compound  symmetry  theory  result
Ni4PdPt4  I4/mmm  r2SCAN  unscreened plasma frequency 5.78 eV; root-mean-square Fermi velocity 3.74 ×10⁵ m/s; interconnect figure of merit ρλ 7.31 ×10⁻¹⁶ Ω m²; smallest principal plasma frequency 5.65 eV; maximum Drude plasma frequency 5.84 eV; product of resistivity and electron mean free path along the most favourable axis 7.21 ×10⁻¹⁶ Ω m²
Al6 Ge1 W1  Pm-3  r2SCAN  unscreened plasma frequency 3.44 eV; root-mean-square Fermi velocity 4.58 ×10⁵ m/s; interconnect figure of merit ρλ 22.9 ×10⁻¹⁶ Ω m²
Ag2 Ge1 Te4 Zn1  I-42m  r²SCAN+rVV10  unscreened plasma frequency 0.36 eV; root-mean-square Fermi velocity 2.46 ×10⁵ m/s; smallest principal plasma frequency 0.35 eV; maximum Drude plasma frequency 0.37 eV; product of resistivity and electron mean free path along the most favourable axis 971 ×10⁻¹⁶ Ω m²
Ir1 Mn1 V2  F-43m  r2SCAN  unscreened plasma frequency 1.33 eV; root-mean-square Fermi velocity 3.14 ×10⁵ m/s; interconnect figure of merit ρλ 98.1 ×10⁻¹⁶ Ω m²; transport spin polarization Pt -83 %
Ga6 Sr1  P4/mmm  r2SCAN  unscreened plasma frequency 5.20 eV; root-mean-square Fermi velocity 8.70 ×10⁵ m/s; interconnect figure of merit ρλ 16.6 ×10⁻¹⁶ Ω m²; smallest principal plasma frequency 2.99 eV; maximum Drude plasma frequency 6.00 eV; product of resistivity and electron mean free path along the most favourable axis 12.9 ×10⁻¹⁶ Ω m²
Ca3 In7 Ni4  C2/m  r2SCAN  unscreened plasma frequency 3.60 eV; root-mean-square Fermi velocity 4.58 ×10⁵ m/s; interconnect figure of merit ρλ 18.7 ×10⁻¹⁶ Ω m²; smallest principal plasma frequency 2.84 eV; maximum Drude plasma frequency 4.57 eV; product of resistivity and electron mean free path along the most favourable axis 12.2 ×10⁻¹⁶ Ω m²
Al3 Mg2 Ni2  C2/m  r2SCAN  unscreened plasma frequency 5.12 eV; root-mean-square Fermi velocity 7.26 ×10⁵ m/s; interconnect figure of merit ρλ 15.0 ×10⁻¹⁶ Ω m²; smallest principal plasma frequency 3.68 eV; maximum Drude plasma frequency 6.54 eV; product of resistivity and electron mean free path along the most favourable axis 9.91 ×10⁻¹⁶ Ω m²
Sc2WMoC3  Cm  r2SCAN  unscreened plasma frequency 3.45 eV; root-mean-square Fermi velocity 4.69 ×10⁵ m/s; interconnect figure of merit ρλ 20.6 ×10⁻¹⁶ Ω m²; smallest principal plasma frequency 2.45 eV; maximum Drude plasma frequency 4.18 eV; product of resistivity and electron mean free path along the most favourable axis 14.6 ×10⁻¹⁶ Ω m²